Simulation summary

With GGA-PBE, we obtain for GaN4Sc2Y [C2/m, #12] (remark: doubtful: it includes the strain energy of another functional's geometry) an E_form of -1.30 eV per atom.

Calculations on C3MoSi2 [P3m1, #156] with SevenNet-0 (machine-learned potential) yield an E_form of -0.01 eV per atom.

With GGA-PBE, we obtain for H9ReSr [P63/mmc, #194] an E_form of -0.25 eV per atom.

Calculations on IMg2P [P3m1, #156] with DFT-LDA yield an E_form of -0.75 eV per atom.